Computed values

rock-salt ScP in Fm-3m was studied in DFT (PBEsol), where its DOS within ~0.2 eV of EF equals 0.132 states/eV per atom, its Hill shear modulus equals 66.18 GPa, its Young's modulus (Voigt–Reuss–Hill average) equals 163.9 GPa, its elastic stiffness c11 equals 241.3 GPa, its elastic stiffness c12 equals 35.80 GPa and its elastic stiffness c44 equals 48.93 GPa.
Y2C in R-3m (-3% uniaxial strain along [0001]) was studied in PET-OMat-S (machine-learned potential), where its elastic strain energy equals 5.503 meV per atom and its σ (uniaxial, tension positive) equals -2.706 GPa.
Within DFT (PBEsol), Na2Te in Fm-3m (at 1.5 GPa) is found to have a lowest optical phonon frequency at Γ (imaginary shown as negative) of 155.4 cm-1, a mean κ_lat (T = 300 K) of 5.425 W m-1 K-1 and an average lattice thermal conductivity of the isotopically pure crystal at room temperature of 5.513 W m-1 K-1.
Within GW (G0W0@PBEsol), w-BN in P6_3mc (+1.5% shear strain between [11-20] and [0001]) is found to have a computed energy band gap of 6.72 eV. When unstrained BN (hexagonal, P63/mmc) is measured, the band gap is 6.4 eV (approximate).
sperrylite (PtAs2) was studied in PET-OMAD-S (machine-learned potential), where its Hill shear modulus equals 76.97 GPa, its Young's modulus (Voigt–Reuss–Hill average) equals 195.7 GPa, its elastic stiffness c11 equals 274.6 GPa, its elastic stiffness c12 equals 76.65 GPa, its elastic stiffness c44 equals 65.01 GPa and its Hill-averaged Poisson ratio equals 0.271.
hexagonal Ti-Al compound TiAl in P-6m2 was studied in EAM (force field), where its volume per atom equals 17.6 Å³ per atom.
Within HSE06@PBE, rhombohedral ZnSiN2 in R3m (-1.5% biaxial strain in the (0001) plane) is found to have a computed energy band gap of 2.34 eV.
tetragonal Ag-Cu-In compound Ag2CuIn in I-4m2 was studied in DFT (PBE), where its computed energy band gap equals 0.00 eV.
LiBGeS4 in I-4 was studied in DFT (PBEsol), where its volumetric mass density equals 2.773 g/cm3, its mean NN distance equals 2.036 Å, its a equals 5.531 Å, its cell length c equals 8.558 Å and its average distance from the S site to the atoms in its nearest-neighbour shell equals 1.920 Å.
Within DFT (r2SCAN), orthorhombic BeCdSeTe in Pmm2 is found to have a computed energy band gap of 1.48 eV.
Within HSE03, trigonal ordered Ta1.5Nb0.5C in P3m1 (on the lattice of Ta3VC2) is found to have a computed energy band gap of 0.00 eV.
cubic Laves phase LuAl2 in Fd-3m was studied in PET-OMAD-S (machine-learned potential), where its longitudinal sound velocity vl (polycrystalline) equals 4.908 km/s, its speed of sound (shear waves, polycrystal) equals 2.931 km/s and its ΘD (elastic) equals 363.1 K. Experiment gives LuAl2 (Fd-3m) a Debye temperature of 384 K (MgCu2 type, calorimetric, specific heat).